Computed values

LuAlF6 (space group Fm-3m) was studied in r2SCAN, where its electron band mass equals 0.60 m_e.

A (110) slab of Ti2CoGa (space group P4/mmm) (film thickness 9.8 Å) was studied in AM05, where its work function equals 3.73 eV.

A neutral S-on-Mo antisite defect (SMo) in TiMoSTe3 (space group P3m1) (supercell size: 54 atoms) was studied in rVV10, where its largest atomic spin magnetic moment equals 0.109 Bohr magnetons.

A neutral missing Zn atom (VZn) (site 1 of 2) in Rb2Zn3O4 (space group C2/c) (36-atom cell, chemical potentials of the pure elements) was studied in r2SCAN, where its formation energy E_f equals 4.58 eV.